According to MACE-MPA-0 (machine-learned potential), BaLaIn4 (space group P6/mmm) has an elastic constant C44 of 20.14 GPa, a highest zone-centre vibration of the computed cell of 145.2 cm⁻¹, a Poisson's ratio (Hill average) of 0.228, a longitudinal speed of sound in a polycrystal of 2.802 km/s, a transverse speed of sound in a polycrystal of 1.664 km/s and an elastic Debye temperature of 172.9 K.
According to MACE-MPA-0 (machine-learned potential), TaW4Ru (space group P-3m1) has an elastic constant C44 of 109.2 GPa, a Poisson's ratio (Hill average) of 0.333, a longitudinal speed of sound in a polycrystal of 5.063 km/s, a transverse speed of sound in a polycrystal of 2.535 km/s and an elastic Debye temperature of 336.0 K.
At the PET-MAD-S 1.6 (machine-learned potential) level, MoTiCAs (space group P6_3mc) shows an elastic constant C44 of 132.6 GPa, a Poisson's ratio (Hill average) of 0.288, a longitudinal speed of sound in a polycrystal of 6.430 km/s, a transverse speed of sound in a polycrystal of 3.509 km/s and an elastic Debye temperature of 493.3 K.
According to SevenNet-l3i5 (machine-learned potential), CaSiO2S (space group P4mm) has an elastic constant C44 of 63.98 GPa, a Poisson's ratio (Hill average) of 0.233, a longitudinal speed of sound in a polycrystal of 8.191 km/s, a transverse speed of sound in a polycrystal of 4.833 km/s and an elastic Debye temperature of 669.7 K.
According to MACE-MPA-0 (machine-learned potential), ordered YSc0.5In0.5N2 (space group P4/mmm) has an elastic constant C44 of 118.4 GPa, a Poisson's ratio (Hill average) of 0.204, a longitudinal speed of sound in a polycrystal of 7.244 km/s, a transverse speed of sound in a polycrystal of 4.419 km/s and an elastic Debye temperature of 608.9 K.
According to MACE-MPA-0 (machine-learned potential), Ga2Ti6O (space group P-3m1) (remark: doubtful: the cell is unstable against strain in DFT) has an elastic constant C44 of 74.96 GPa, a Poisson's ratio (Hill average) of 0.303, a longitudinal speed of sound in a polycrystal of 6.561 km/s, a transverse speed of sound in a polycrystal of 3.488 km/s and an elastic Debye temperature of 470.9 K.
At the SevenNet-l3i5 (machine-learned potential) level, ZnCuSr2O4 (space group P4/mmm) shows an elastic constant C44 of 14.15 GPa and a Poisson's ratio (Hill average) of 0.303.
According to PET-OMat-S (machine-learned potential), VNbHfN3 (space group P312) has an elastic constant C44 of 156.2 GPa, a Poisson's ratio (Hill average) of 0.288, a longitudinal speed of sound in a polycrystal of 6.921 km/s, a transverse speed of sound in a polycrystal of 3.779 km/s and an elastic Debye temperature of 567.0 K.